(101) CuO surface (P4₂/mmc, #131), film thickness 5.1 Å; DFT (PBE); surface energy: 0.48 J/m²
(100) FeSbAs surface (Pmn2₁, #31), film thickness 4.6 Å; DFT (PBEsol) (remark: doubtful: it includes the strain energy of another functional's geometry); surface energy: 1.27 J/m²
(112̄0) CuPt-ordered In₀.₅Al₀.₅P surface (R3m, #160), film thickness 4.0 Å; DFT (PBE); surface energy: 0.55 J/m²
CdZnO2 (P3m1), (11-20) surface, 10.1 Å film; DFT (PBEsol); surface energy: 0.72 J/m²
GaAl2Sb3 (P3m1), (11-20) surface, 4.4 Å film; PET-OMAD-S (machine-learned potential); surface energy: 0.52 J/m²
(100) Al₂GaSb₂As surface (Imm2, #44), film thickness 8.6 Å; DFT (PBE); surface energy: 0.52 J/m²
PaPt3 (P63/mmc), (0001) surface, 5.0 Å film; DFT (r2SCAN); surface energy: 1.42 J/m²
GaAl2As3 (Immm), (001) surface, 11.2 Å film; DFT (PBEsol); surface energy: 0.85 J/m²
(112̄0) PdPtRb₄C₄ surface (P3̄m1, #164), film thickness 10.7 Å; MACE-MPA-0 (machine-learned potential); surface energy: 0.31 J/m²
(100) ordered Ga₀.₄Al₀.₆P₀.₄As₀.₆ surface (Imm2, #44), film thickness 5.9 Å; PET-OMat-S+D3(BJ) (machine-learned potential); surface energy: 1.01 J/m²
rock-salt MgSe (Fm-3m), (001) surface, 8.2 Å film; DFT (PBEsol); surface energy: 0.43 J/m²
(101̄0) NiAs-type CrTe surface, film thickness 7.2 Å; MACE-MPA-0 (machine-learned potential); surface energy: 0.41 J/m²
(110) Cu₂Co surface (I4/mmm, #139), film thickness 3.5 Å; revPBE (remark: doubtful: it includes the strain energy of another functional's geometry); surface energy: 1.78 J/m²
(001) bronze-phase TiO₂ surface, film thickness 6.3 Å; SevenNet-0 (machine-learned potential); surface energy: 0.34 J/m²; vs experiment: TiO2 (rutile, P42/mnm): mean surface energy = 2.2 J/m² (anhydrous surface)
Ru5Rh2 (C2/m), (100) surface, 13.2 Å film; MACE-MPA-0 (machine-learned potential); surface energy: 2.63 J/m²
(001) B1 RbCl surface, film thickness 9.8 Å; DFT (LDA) (remark: doubtful: it includes the strain energy of another functional's geometry); surface energy: 0.18 J/m²